DFT results

| compound | case | theory | remark | result |
|---|---|---|---|---|
| amorphous InGaZnO₄ quenched at 3 K/ps | In atom (bonded to 5 O at 2.06 to 2.45 Å), defect-free, quenched sample 4 | LAK on r2SCAN geometries | such values missed their lab check, which had only other elements; a learned potential made the glass | ¹¹⁵In C_Q 291 MHz |
| a-In–Ga–Zn–O with cation ratio In:Ga:Zn = 2:1:1 | In atom (bonded to 5 O at 2.03 to 2.38 Å), defect-free, quenched sample 1 | LAK on r2SCAN geometries | such values missed their lab check, which had only other elements; a learned potential made the glass | ¹¹⁵In C_Q -230 MHz |
| amorphous In-Ga-Zn oxide (In:Ga:Zn = 10:1:1) | In atom (bonded to 5 O and 1 H; to 5 O without the defect; 2.44 Å from the defect) at interstitial H (charge -1; as H on metal; nearest metals In at 1.9 Å, In at 1.9 Å, In at 2.4 Å, Zn at 2.7 Å and In at 3.0 Å) | HSE06 on r2SCAN geometries | such values missed their lab check, which had only other elements; a learned potential made the glass; usually not the lowest form at this charge | ¹¹⁵In C_Q 244 MHz |
| non-crystalline In₂O₃ | In atom (bonded to 6 O; to 5 O without the defect; 3.98 Å from the defect) at an O vacancy holding one H (charge -1; as H on metal; the missing O was bonded to 3 In; nearest metals In at 2.1 Å, In at 2.4 Å, In at 2.5 Å, In at 3.2 Å and In at 3.6 Å) | LAK on r2SCAN geometries | such values missed their lab check, which had only other elements; a learned potential made the glass; it may ionize in a larger cell; metals trap two of the electrons, and in HSE06 such forms are almost never as stable as charge +1; includes a lasting rearrangement of the glass | ¹¹⁵In C_Q -296 MHz |
| a-In–Ga–Zn–O with cation ratio In:Ga:Zn = 4:1:1 | In atom (bonded to 5 O; 3.48 Å from the defect) at an O vacancy holding one H (charge +1; as H on metal; the missing O was bonded to 3 In and 1 Ga; nearest metals In at 2.2 Å, In at 2.3 Å, Zn at 2.8 Å, In at 2.8 Å and Ga at 3.3 Å) | LAK on r2SCAN geometries | such values missed their lab check, which had only other elements; a learned potential made the glass | ¹¹⁵In C_Q 210 MHz |
| a-In–Ga–Zn–O with cation ratio In:Ga:Zn = 4:2:3 | In atom (bonded to 5 O; 3.76 Å from the defect) at an O vacancy (charge +2; the missing O was bonded to 1 Ga and 2 Zn; nearest metals Zn at 2.0 Å, Ga at 2.1 Å, Zn at 2.3 Å, In at 3.5 Å and Ga at 3.6 Å) | r2SCAN | such values missed their lab check, which had only other elements; a learned potential made the glass | ¹¹⁵In C_Q 265 MHz; ηQ 0.75 |
| a-In–Ga–Zn–O with cation ratio In:Ga:Zn = 3:2:1 | In atom (neighbours O at 2.14, 2.16, 2.17 and 2.27 Å; H at 1.79 Å; nearest metal Ga at 2.98 Å; 1.79 Å from the defect) at an O vacancy holding two H (charge +2; as one H on metal and a hydroxyl; the missing O was bonded to 2 In and 1 Zn; nearest metals In at 1.9 Å, Zn at 2.3 Å, In at 2.6 Å, Ga at 2.9 Å and Ga at 3.3 Å) | r2SCAN | such values missed their lab check, which had only other elements; a learned potential made the glass | ¹¹⁵In C_Q -221 MHz; ηQ 0.79 |
| a-In–Ga–Zn–O with cation ratio In:Ga:Zn = 1:2:1 | In atom (bonded to 6 O at 2.05 to 2.26 Å), defect-free, quenched sample 1 | r2SCAN with semicore states | such values missed their lab check, which had only other elements; a learned potential made the glass | ¹¹⁵In C_Q -206 MHz |